DFT results

N on the O sublattice at the 180° domain boundary on (010) in polar orthorhombic HfO₂ (Pca2_1, No. 29), with the tetragonal pattern reversed and the polar layers in register, which is locally Pbca, at -2% biaxial strain across the polar axis, charge -1, defect at (0.25, 0.75, 0.25) of the non-polar parent's cell, 3-fold O site, one defect per 52 Å² of wall
functional: PBEsol on r2SCAN+rVV10 geometries
remark: not checked against measurements; uncorrected for its images' field, which can attract the wall
binding energy of the defect to the domain wall, positive for attraction: 0.034 eV
magnitude of the energy change of the defect from one domain to the other: 0.001 eV

Mg in place of Al paired with O in place of N at the 180° domain wall on (10-10) in wurtzite AlN, the zigzag inversion boundary IDB*, charge 0, defect at (0.333, 0.667, 0) and (-0.333, 0.333, 0) of the non-polar parent's cell, one defect per 185 Å² of wall
functional: PBEsol on r2SCAN+rVV10 geometries
remark: not checked against measurements
binding energy of the defect to the domain wall, positive for attraction: 0.214 eV
magnitude of the energy change of the defect from one domain to the other: 0.000 eV

Mn in place of Ti paired with a vacancy of O at the head-to-tail 90° domain wall on (101) in tetragonal PbTiO3, charge 0, defect at non-polar parent-cell positions (0.5, 0.5, 0.5) and (0.5, 0.5, 1), wall coverage one defect per 89 Å²
functional: HSE06 on r2SCAN+rVV10 geometries
remark: not checked against measurements
binding energy of the defect to the domain wall, positive for attraction: 0.095 eV
magnitude of the energy change of the defect from one domain to the other: 0.875 eV